We ran r2SCAN+rVV10 on atomic H adsorbed on Ge(100)-(2×1), with one OH and one H on each dimer, and every OH on the same side of the row (coverage 0.78 per nm²) (remark: at best metastable, as a reacted form is lower in r2SCAN+rVV10; a bond of the surface opens) and found that its net Bader charge of the adsorbate is -0.32 e, its change in vacuum level on adsorption is -0.09 eV and its magnitude of the net Hirshfeld spin moment on the adsorbate is 0.02 μ_B.